Calculated properties

v2-sregTM predicts that B4 Cr1 W3(100) in Imm2 (film 7.7 angstroms in thickness) has a DOS within ~0.2 eV of E$_{F}$ of 0.641 states/eV per atom.
rev-vdW-DF2 gives Pt2 Sn1 Sr2 in C2/c a DOS within ~0.2 eV of E$_{F}$ of 0.523 states/eV per atom.
SOGGA predicts that O1 Sn2 Ti6(0001) in P$\bar{3}$m1 (film 4.7 angstroms in thickness) has a DOS within ~0.2 eV of E$_{F}$ of 1.374 states/eV per atom.
r2SCAN gives Ti4 W1 in P2$_{1}$/m a DOS within ~0.2 eV of E$_{F}$ of 1.232 states/eV per atom.
HSE06 predicts that Cu1 Ta5 W4(110) in P4/mmm (film 9.1 angstroms in thickness) has a DOS within ~0.2 eV of E$_{F}$ of 0.623 states/eV per atom.
r2SCAN predicts that Ag1 Hf1 Pd2 in P4/mmm has a DOS within ~0.2 eV of E$_{F}$ of 0.300 states/eV per atom and a ⟨v$_{F}$⟩ of 7.139 10⁵ m/s.
PBEsol predicts that C1 Mn2 Zn1(11$\bar{2}$0) in R$\bar{3}$m (film 4.2 angstroms in thickness) has a DOS within ~0.2 eV of E$_{F}$ of 0.644 states/eV per atom, a spin polarization P close to the Fermi level of -19.07 % and a maximum local spin moment of 2.386 Bohr magnetons.
r2SCAN predicts that the (110) surface of Mg4ZnSn3 in P4/mmm (11.3 Å film) has a DOS within ~0.2 eV of E$_{F}$ of 0.406 states/eV per atom.
vdW-DF-cx gives Al1 In1 N1 Sb1 in P3m1 a DOS within ~0.2 eV of E$_{F}$ of 0.225 states/eV per atom.
HSE06 gives S1 Zr3(100) in I$\bar{4}$ (film 10.7 angstroms in thickness) a DOS within ~0.2 eV of E$_{F}$ of 0.715 states/eV per atom.
PBEsol predicts that Mo5 W4 Zr1(101) in P4/mmm (film 6.2 angstroms in thickness) (remark: doubtful) has a DOS within ~0.2 eV of E$_{F}$ of 0.918 states/eV per atom.
HSEsol+SOC gives the (100) surface of CaPt3P in I4mm (4.0 Å film) a DOS within ~0.2 eV of E$_{F}$ of 0.275 states/eV per atom.
mBEEF gives a (001) surface slab of Al1 Ga1 Sc1 (film thickness ~8 Å, plane indexed on the ordered lattice, In replacing the outermost Ga atoms) a DOS within ~0.2 eV of E$_{F}$ of 0.519 states/eV per atom.
PBEsol gives YC in C2/m a DOS within ~0.2 eV of E$_{F}$ of 0.573 states/eV per atom.
HSE06 gives Co1 Sn8(10$\bar{1}$0) in P$\bar{6}$2m (film 6.9 angstroms in thickness) (remark: doubtful) a DOS within ~0.2 eV of E$_{F}$ of 0.394 states/eV per atom.
vdW-DF3-opt2 predicts that Au4 Cu1 Ga1 in Cmmm has a DOS within ~0.2 eV of E$_{F}$ of 0.308 states/eV per atom.
mBEEF predicts that the (110) surface of Nb4Mo in I4/m (15.4 Å film) has a DOS within ~0.2 eV of E$_{F}$ of 1.018 states/eV per atom.
PBEsol gives Ag1 Au1 Ba1 Ge2(100) in I$\bar{4}$m2 (film 6.9 angstroms in thickness) a DOS within ~0.2 eV of E$_{F}$ of 0.626 states/eV per atom.
HSE06 predicts that Mo13 V2(110) in P$\bar{1}$ (film 8.3 angstroms in thickness) has a DOS within ~0.2 eV of E$_{F}$ of 0.625 states/eV per atom.
optB88-vdW gives a (001) surface slab of Au1 Hf2 Pt1 (thickness ≈ 13 Å, indices referred to the ordered cell) a DOS within ~0.2 eV of E$_{F}$ of 0.744 states/eV per atom.
r2SCAN gives Ag1 Au2 Ge1 Sr1(100) in Imm2 (film 8.8 angstroms in thickness) a DOS within ~0.2 eV of E$_{F}$ of 0.383 states/eV per atom.
PBEsol gives Ba1 Ir1 Rh1 Si2(100) in I$\bar{4}$m2 (film 8.2 angstroms in thickness) a DOS within ~0.2 eV of E$_{F}$ of 0.455 states/eV per atom.
PBEsol gives Ag3 In6 Sr2(10$\bar{1}$0) in P$\bar{6}$2m (film 7.3 angstroms in thickness) (remark: doubtful) a DOS within ~0.2 eV of E$_{F}$ of 0.449 states/eV per atom.
optB86b-vdW gives Se1 Te1 Zr1 in P2$_{1}$/m a DOS within ~0.2 eV of E$_{F}$ of 0.165 states/eV per atom.
PBEsol gives Rb2VCl4Br2 in I4/mmm a DOS within ~0.2 eV of E$_{F}$ of 0.734 states/eV per atom, a spin polarization P close to the Fermi level of 100 %, a Voigt–Reuss–Hill shear modulus of 6.40 GPa, an isotropic Young's modulus in the Voigt–Reuss–Hill (VRH) scheme of 16.57 GPa, an elastic tensor component C$_{11}$ of 24.90 GPa and an elastic tensor component C$_{12}$ of 6.55 GPa.
WC gives the (100) surface of BaNbRhAs2 in I-4m2 (10.2 Å film) a DOS within ~0.2 eV of E$_{F}$ of 0.589 states/eV per atom.
PBEsol gives Ba2PdO3 in Immm a DOS within ~0.2 eV of E$_{F}$ of 0.156 states/eV per atom.
v2-sregTM predicts that In2 La6 Sb1 in P$\bar{6}$2m has a DOS within ~0.2 eV of E$_{F}$ of 1.240 states/eV per atom.
PBEsol predicts that Ir1 Ni2(001) in I4/mmm (film 10.3 angstroms in thickness) has a DOS within ~0.2 eV of E$_{F}$ of 1.740 states/eV per atom.
HSEsol predicts that Cr4 V5 in I4/mmm has a DOS within ~0.2 eV of E$_{F}$ of 0.695 states/eV per atom.
vdW-DF-cx predicts that the (100) surface of YCu4Zn2 in I4/mmm (15.9 Å film) has a DOS within ~0.2 eV of E$_{F}$ of 0.406 states/eV per atom.
HSE03 predicts that Ag1 Bi1 In1(110) in F$\bar{4}$3m (film 7.2 angstroms in thickness) (remark: doubtful) has a DOS within ~0.2 eV of E$_{F}$ of 0.468 states/eV per atom.